At the PBEsol+D3 level, RbKAu2S2 in Amm2 shows a formation energy of -0.71 eV atom⁻¹.
At the DFT (PBEsol) level, Ti$_{3}$Pt$_{3}$Ge$_{2}$Si in Imm2 shows a formation energy of -0.93 eV atom⁻¹.
At the r2SCAN meta-GGA level, Ag$_{2}$AlGaSTe$_{3}$ in P1 shows a formation energy of -0.46 eV atom⁻¹.
According to DFT (PBEsol), Hf$_{4}$Ta$_{3}$C$_{7}$ in C2/m has a formation energy of -0.92 eV atom⁻¹.
According to MACE-MPA-0 (machine-learned potential), Pd$_{2}$InPb$_{3}$ in Fmm2 has a formation energy of -0.25 eV atom⁻¹.
At the MACE-MPA-0 (machine-learned potential) level, Ru4AuAl5 in P4/mmm shows a formation energy of -0.65 eV atom⁻¹.
According to PET-OMat-S (machine-learned potential), PdNi$_{2}$InSb in P3m1 has a formation energy of -0.24 eV atom⁻¹.
At the r²SCAN-L level, Hf$_{2}$STe$_{3}$ in C2/m (remark: doubtful: it includes the strain energy of another functional's geometry) shows a formation energy of -1.14 eV atom⁻¹.
At the r2SCAN meta-GGA level, Hf$_{3}$N$_{2}$ in R$\bar{3}$c shows a formation energy of -1.63 eV atom⁻¹.
At the PET-OMAD-S (machine-learned potential) level, HfTe$_{3}$Se in Ama2 shows a formation energy of -0.62 eV atom⁻¹.
At the MACE-MPA-0 (machine-learned potential) level, Zr3TiTa6Si8 in P1 shows a formation energy of -0.77 eV atom⁻¹.
According to LAK, Hf$_{2}$Ti$_{4}$SiGeO$_{16}$ in Immm (remark: doubtful: it includes the strain energy of another functional's geometry) has a formation energy of -3.23 eV atom⁻¹.
At the DFT-LDA level, Pd2Ge2S4TeSe in Cm (remark: doubtful: it includes the strain energy of another functional's geometry) shows a formation energy of -0.35 eV atom⁻¹.
At the DFT (PBEsol) level, CdHg$_{2}$Zn$_{2}$Se$_{5}$ in Imm2 shows a formation energy of -0.45 eV atom⁻¹.
According to DFT-LDA, Li$_{2}$CdSiTe$_{2}$Se$_{2}$ in C2 has a formation energy of -0.63 eV atom⁻¹.
According to DFT (PBEsol), Ga$_{7}$N$_{2}$P$_{5}$ in I$\bar{4}$m2 has a formation energy of -0.29 eV atom⁻¹.
At the PET-OMAD-S (machine-learned potential) level, Mg$_{2}$ZrIr$_{3}$ in Cmmm shows a formation energy of -0.59 eV atom⁻¹.
According to r2SCAN meta-GGA, Sc5TiAs6 in C2/m has a formation energy of -1.51 eV atom⁻¹.
According to PET-OMat-S (machine-learned potential), Y$_{3}$Lu$_{3}$Ru$_{4}$Ni$_{2}$ in I4/mmm has a formation energy of -0.40 eV atom⁻¹.
According to MS-B86bl, tetragonal SrZrO3 in I4/mcm has a formation energy of -3.22 eV atom⁻¹. Experiment gives SrZrO3 (Pnma) a formation enthalpy of -1767.3 kJ/mol, or -3.6634 eV/atom (298 K).
At the BEEF-vdW level, Cu2Sn3 in P63/mmc shows a formation energy of 0.04 eV atom⁻¹.
According to DFT-LDA, Pt$_{2}$PdGe$_{4}$ in R$\bar{3}$m (remark: doubtful: it includes the strain energy of another functional's geometry) has a formation energy of -0.38 eV atom⁻¹.
According to r²SCAN+D3(BJ), Hf$_{2}$PtS$_{4}$Se$_{2}$ in P3m1 has a formation energy of -1.36 eV atom⁻¹.
According to DFT (PBEsol), Cr$_{4}$Cu$_{2}$CN in Pmm2 has a formation energy of -0.08 eV atom⁻¹.